Q: What does r2SCAN+rVV10 give for Ba4Bi5As2 [P2/m]?
A: The reflectance (λ = 450 nm) is 42 %, the reflectance (λ = 550 nm) is 49 %, the reflectance (λ = 633 nm) is 51 % and the reflectance (λ = 650 nm) is 52 %.

Q: What does DFT-r2SCAN give for AlAg₅Mg₄ [No. 123]?
A: The reflectance (λ = 450 nm) is 80 %, the reflectance (λ = 550 nm) is 75 %, the reflectance (λ = 633 nm) is 67 % and the reflectance (λ = 650 nm) is 66 %.

Task: estimate the r2SCAN+rVV10 result for Lu5Au2Te2 [Cmce].
Answer: reflectance (λ = 450 nm) 32 %, reflectance (λ = 550 nm) 44 %, reflectance (λ = 633 nm) 47 % and reflectance (λ = 650 nm) 48 %

Q: What does DFT-r2SCAN give for SnZnNi₂ [No. 225]?
A: The reflectance (λ = 450 nm) is 42 %, the reflectance (λ = 550 nm) is 44 %, the reflectance (λ = 633 nm) is 35 % and the reflectance (λ = 650 nm) is 35 %.

Task: estimate the DFT-r2SCAN result for Pt₃ZrSc₂ [No. 65].
Answer: reflectance (λ = 450 nm) 16 %, reflectance (λ = 550 nm) 56 %, reflectance (λ = 633 nm) 61 % and reflectance (λ = 650 nm) 64 %

Q: What does DFT-r2SCAN give for SnAu₄Sr₂Si₃ [No. 115]?
A: The reflectance (λ = 450 nm) is 46 %, the reflectance (λ = 550 nm) is 44 %, the reflectance (λ = 633 nm) is 52 % and the reflectance (λ = 650 nm) is 53 %.

Task: estimate the DFT-r2SCAN result for CoFeY [No. 74].
Answer: reflectance (λ = 450 nm) 55 %, reflectance (λ = 550 nm) 56 %, reflectance (λ = 633 nm) 59 % and reflectance (λ = 650 nm) 59 %

Q: What does DFT-r2SCAN give for NbPd9Al2 [P4/mmm]?
A: The reflectance (λ = 450 nm) is 60 %, the reflectance (λ = 550 nm) is 65 %, the reflectance (λ = 633 nm) is 65 % and the reflectance (λ = 650 nm) is 64 %.

Q: What does DFT-r2SCAN give for Al₂Ru₂Mg [No. 127]?
A: The reflectance (λ = 450 nm) is 37 %, the reflectance (λ = 550 nm) is 49 %, the reflectance (λ = 633 nm) is 54 % and the reflectance (λ = 650 nm) is 54 %.

Q: What does DFT-r2SCAN give for In₅CuY₃ [No. 189]?
A: The reflectance (λ = 450 nm) is 52 %, the reflectance (λ = 550 nm) is 49 %, the reflectance (λ = 633 nm) is 49 % and the reflectance (λ = 650 nm) is 50 %.

Q: What does r2SCAN+rVV10 give for germanium monotelluride [No. 156]?
A: The reflectance (λ = 450 nm) is 43 %, the reflectance (λ = 550 nm) is 38 %, the reflectance (λ = 633 nm) is 37 % and the reflectance (λ = 650 nm) is 37 %.

Q: What does DFT-r2SCAN give for Y₆N₅ [No. 12]?
A: The reflectance (λ = 450 nm) is 23 %, the reflectance (λ = 550 nm) is 20 %, the reflectance (λ = 633 nm) is 18 % and the reflectance (λ = 650 nm) is 18 %.

Q: What does DFT-r2SCAN give for Mo₃V₈Nb [No. 156]?
A: The reflectance (λ = 450 nm) is 61 %, the reflectance (λ = 550 nm) is 62 %, the reflectance (λ = 633 nm) is 61 % and the reflectance (λ = 650 nm) is 61 %.

Q: What does r2SCAN+rVV10 give for Bi2SbSe3 [P-3m1]?
A: The reflectance (λ = 450 nm) is 61 %, the reflectance (λ = 550 nm) is 53 %, the reflectance (λ = 633 nm) is 48 % and the reflectance (λ = 650 nm) is 47 %.

Q: What does DFT-r2SCAN give for In₂ZnMg₆ [No. 136]?
A: The reflectance (λ = 450 nm) is 86 %, the reflectance (λ = 550 nm) is 86 %, the reflectance (λ = 633 nm) is 86 % and the reflectance (λ = 650 nm) is 86 %.

Task: estimate the DFT-r2SCAN result for Zn₂AgTi [No. 225].
Answer: reflectance (λ = 450 nm) 39 %, reflectance (λ = 550 nm) 48 %, reflectance (λ = 633 nm) 48 % and reflectance (λ = 650 nm) 48 %